DFT results

Al$_4$GeO$_8$ (C2/m) by LDA → volume 10 Å³/atom
GeSc$_2$SeTe$_3$ (Imm2), -3.6% biaxial strain in the (001) plane by PBE (remark: doubtful: the gap is so narrow that the bands may be crossed or inverted) → theoretical smallest direct gap 0.394 eV